DFT results

rhombohedral BiLi3SeBr4 [R3m, rhombohedral] was studied in r2SCAN+D4, where its density equals 4.30 g/cm3 and its E_compound − E_competing phases equals 34 meV atom⁻¹.